Calculated properties

According to r²SCAN-L, the yttrium zirconium nitride YZr<sub>2</sub>N<sub>3</sub> (I4/mmm) has a formation enthalpy of -1.88 eV atom⁻¹.

At the SevenNet-0 (machine-learned potential) level, the strontium platinum oxide SrPtO<sub>3</sub> (P6<sub>3</sub>22) shows a formation enthalpy of -1.49 eV atom⁻¹.

At the rev-vdW-DF2 level, the lutetium gallium nitride LuGa<sub>4</sub>N<sub>5</sub> (I4/m) (remark: doubtful: it includes the strain energy of another functional's geometry) shows a formation enthalpy of -0.49 eV atom⁻¹.

At the mBEEF level, BaSrLaTaO<sub>6</sub> (Cm) shows a formation enthalpy of -3.37 eV atom⁻¹.

According to DFT-PBEsol, Cs6OS2 (P-3m1) has a formation enthalpy of -1.03 eV atom⁻¹.

According to DFT-HSE06, Ag<sub>2</sub>ZnSiSTe<sub>3</sub> (Cm) has a formation enthalpy of -0.32 eV atom⁻¹.

According to r²SCAN-L, NaSrRhF6 (P312, trigonal) has a formation enthalpy of -2.80 eV atom⁻¹.

At the PET-OMat-S (machine-learned potential) level, Mg2Bi3As (C2) shows a formation enthalpy of -0.07 eV atom⁻¹.

According to DFT-PBEsol, the magnesium silver indium telluride MgAgInTe<sub>3</sub> (Cm) has a formation enthalpy of -0.40 eV atom⁻¹.

At the MACE-MPA-0 (machine-learned potential) level, HfAuPtZn intermetallic (F-43m) shows a formation enthalpy of -0.64 eV atom⁻¹.

According to DFT-HSE06, MgSiO<sub>3</sub> perovskite has a formation enthalpy of -2.73 eV atom⁻¹. Experiment gives it a formation enthalpy of -1445.1 kJ/mol, or -2.9955 eV/atom (perovskite (orthorhombic), 298 K).

At the DFT-HSE06 level, the copper bismuth sulfide Cu<sub>3</sub>BiS<sub>4</sub> (I-42m) (remark: doubtful: it includes the strain energy of another functional's geometry) shows a formation enthalpy of -0.22 eV atom⁻¹.

At the PET-OMAD-S (machine-learned potential) level, Ti<sub>2</sub>TaPb intermetallic (P4/mmm) shows a formation enthalpy of -0.07 eV atom⁻¹.

At the SCAN level, Ta<sub>3</sub>Mo<sub>4</sub> intermetallic (R-3m) (remark: doubtful: it includes the strain energy of another functional's geometry) shows a formation enthalpy of -0.20 eV atom⁻¹.

According to DFT-r2SCAN, Ba2PdO4 (Cmmm) has a formation enthalpy of -1.86 eV atom⁻¹.

According to DFT-r2SCAN, Ba<sub>2</sub>SrBi<sub>2</sub> intermetallic (P-3m1) has a formation enthalpy of -1.11 eV atom⁻¹.